Calculated properties

Formula, Method, Remark, W_sep [J/m²]
cubic VN(100) deposited on orthorhombic PdSe2(001), r2SCAN+rVV10, this method failed a lab check: work of separation, 1.00
Pnma TiSi(110) on P-4m2 CdZnTe2(112) [zincblende (110)], r2SCAN+rVV10, this method failed a lab check: work of separation, 0.91